DFT results

| formula | space group | theory | bandwidth of the frontier d states [eV] | largest transfer integral within the frontier d-band manifold [eV] | effective lattice dimensionality set by the strong intersite hopping amplitudes | spread in frontier d-orbital energies ε$_{d}$ [eV] |
|---|---|---|---|---|---|---|
| Cu3Zn(OH)6Cl2 | R-3m | GGA-PBEsol | 1.21 | 0.162 | 2 | 0.00 |
| Cu$_{3}$CdO$_{6}$H$_{6}$Cl$_{2}$ | R$\bar{3}$m | GGA-PBEsol | 1.20 | 0.168 | 2 | 0.00 |